DFT results

We ran DFT-r2SCAN on LaZrSn (P4/nmm, No. 129) and found that its real part of the relative permittivity at 633 nm is 8.1 and its imaginary relative permittivity (2nk) at 633 nm is 18.

We ran DFT-r2SCAN on NiBi2 (C2/m, No. 12) and found that its real part of the relative permittivity at 633 nm is -1.9 and its imaginary relative permittivity (2nk) at 633 nm is 27.

When Ca3YHf2As6 (C2/m, No. 12) is calculated with DFT-r2SCAN, the real part of the relative permittivity at 633 nm is 6.1 and the imaginary relative permittivity (2nk) at 633 nm is 12.

We ran DFT-r2SCAN on ScZr4Rh (C2/m) and found that its real part of the relative permittivity at 633 nm is -3.9 and its imaginary relative permittivity (2nk) at 633 nm is 26.

When YPt2GaGe (P4/nmm, No. 129) is calculated with DFT-r2SCAN, the real part of the relative permittivity at 633 nm is -8.0 and the imaginary relative permittivity (2nk) at 633 nm is 18.

We ran DFT-r2SCAN on La3B4 (Immm, No. 71) and found that its real part of the relative permittivity at 633 nm is -5.0 and its imaginary relative permittivity (2nk) at 633 nm is 11.

When ScZr2Ni3Al3 (Amm2, No. 38) is calculated with DFT-r2SCAN, the real part of the relative permittivity at 633 nm is 2.5 and the imaginary relative permittivity (2nk) at 633 nm is 30.

We ran DFT-r2SCAN on Pd5Cu3 (Fmmm, No. 69) and found that its real part of the relative permittivity at 633 nm is -12 and its imaginary relative permittivity (2nk) at 633 nm is 18.

We ran DFT-r2SCAN on LaPd8Al4 (I4/mmm, No. 139) and found that its real part of the relative permittivity at 633 nm is -5.7 and its imaginary relative permittivity (2nk) at 633 nm is 19.

When HfTi3Pd2 (P4mm) is calculated with DFT-r2SCAN, the real part of the relative permittivity at 633 nm is -8.9 and the imaginary relative permittivity (2nk) at 633 nm is 27.

When Y3Mg7Ir4 (C2/m, No. 12) is calculated with DFT-r2SCAN, the real part of the relative permittivity at 633 nm is -4.7 and the imaginary relative permittivity (2nk) at 633 nm is 21.

When La2PtGa10 (I4/mmm, No. 139) is calculated with DFT-r2SCAN, the real part of the relative permittivity at 633 nm is -3.4 and the imaginary relative permittivity (2nk) at 633 nm is 30.

When Ta2PdS5 (C2/m, No. 12) is calculated with DFT-r2SCAN, the real part of the relative permittivity at 633 nm is 8.6 and the imaginary relative permittivity (2nk) at 633 nm is 4.9.

When ErMg2 (P63/mmc) is calculated with DFT-r2SCAN, the real part of the relative permittivity at 633 nm is -3.7 and the imaginary relative permittivity (2nk) at 633 nm is 8.8.

When Mg2Ni2Zn (Immm) is calculated with DFT-r2SCAN, the real part of the relative permittivity at 633 nm is -6.7 and the imaginary relative permittivity (2nk) at 633 nm is 17.

We ran DFT-r2SCAN on ordered SnAs0.5P0.5 (R-3m, No. 166) and found that its real part of the relative permittivity at 633 nm is -0.60 and its imaginary relative permittivity (2nk) at 633 nm is 50.

We ran DFT-r2SCAN on YScAu2Ga2 (P-3m1, No. 164) and found that its real part of the relative permittivity at 633 nm is 1.9 and its imaginary relative permittivity (2nk) at 633 nm is 17.

We ran DFT-r2SCAN on Ni9Ge2Sb (P4/mmm, No. 123) and found that its real part of the relative permittivity at 633 nm is -15 and its imaginary relative permittivity (2nk) at 633 nm is 26.

When PdCu5Al6 (Cmmm, No. 65) is calculated with DFT-r2SCAN, the real part of the relative permittivity at 633 nm is -11 and the imaginary relative permittivity (2nk) at 633 nm is 33.

When NaZr2AsTe2 (R-3m, No. 166) is calculated with r2SCAN+rVV10, the real part of the relative permittivity at 633 nm is 10 and the imaginary relative permittivity (2nk) at 633 nm is 8.6.

We ran DFT-r2SCAN on La2IrAu3Ga4 (P-4m2, No. 115) and found that its real part of the relative permittivity at 633 nm is -3.2 and its imaginary relative permittivity (2nk) at 633 nm is 18.

We ran DFT-r2SCAN on Cu5Zn2Si (I4/mmm, No. 139) and found that its real part of the relative permittivity at 633 nm is -9.1 and its imaginary relative permittivity (2nk) at 633 nm is 13.

We ran DFT-r2SCAN on Ti6FeRu5 (Immm, No. 71) and found that its real part of the relative permittivity at 633 nm is 24 and its imaginary relative permittivity (2nk) at 633 nm is 35.

We ran r2SCAN+rVV10 on Ba2Pd4PtBi3 (P-4m2, No. 115) and found that its real part of the relative permittivity at 633 nm is -1.9 and its imaginary relative permittivity (2nk) at 633 nm is 14.